{"compound": "low-density amorphous structure of InGaZnO₄ at 5.24 grams per cubic centimetre", "system": "11 O atoms (those within 4 Å of the defect) at an O vacancy (charge +2; the missing O was bonded to 1 In and 2 Zn; nearest metals Zn at 2.2 Å, In at 2.4 Å, Zn at 3.0 Å, Ga at 3.1 Å and Ga at 3.2 Å)", "method": "r²SCAN", "remark": "not checked against measurements; a learned potential made the glass; without the cell's charged background, about 0.2 eV higher per unit of positive charge", "mean initial-state O 1s binding-energy shift (relative to the same atoms without the defect) [eV]": 0.49}
{"compound": "the reaction cyclo[CH2CH2CH2CH2CH2]* → cyclo[CH2CH2CH2CH2CH]* + H* on Al-terminated Al3Ti(110)", "method": "harmonic transition-state theory on RPBE//rev-vdW-DF2", "log10 of the backward rate constant in s⁻¹ (300 °C, per site at unit coverages)": 5.5, "log10 of the reaction probability per collision from the gas (300 °C)": -19.5}
{"compound": "α-quartz SiO₂(0001) terminated by 9.7 geminal silanols per nm², after OH → Cl exchange of 0.7 per nm²", "system": "reaction OH(surface) + HCl(g) → Cl(surface) + H2O(g), 1.44 nm² supercell", "method": "rev-vdW-DF2//r2SCAN+rVV10", "remark": "not checked against measurements", "mean reaction energy (from zero up to this coverage) [eV]": 0.48}
{"compound": "reaction Ti(CH3CH(CH2)CH3)(N(CH3)2)2Cl* → Ti(CH3C(CH2)CH3)(N(CH3)2)2Cl* + H* on Al-terminated γ-TiAl(110)", "method": "rev-vdW-DF2", "remark": "further bonds break past the saddle", "C-H distance in the transition state (breaking bond) [Å]": 1.84, "magnitude of the transition state's imaginary frequency (rigid slab) [cm-1]": 762, "net Bader charge on the adsorbate in the transition state [e]": -2.30, "zero-point correction to the forward barrier [eV]": -0.23}